DFT results

Calculations on BiF6Tl in #187 with r2SCAN meta-GGA yield an energy of formation of -2.24 eV/atom.

With HSE06 hybrid DFT, we obtain for La2O2Se in P-3m1 a calculated least direct gap of 3.62 eV.

Calculations on double perovskite Bi2CrFeO6 with r2SCAN+U yield a density of 8.42 g/cm³ and an energy above competing phases of 20 meV/atom.

With HSE06 hybrid DFT, we obtain for N2O4Sr in #8 an energy of formation of -1.01 eV/atom. Experiment gives N2O4Sr (phase not stated) a formation enthalpy of -1.129 eV/atom (298 K).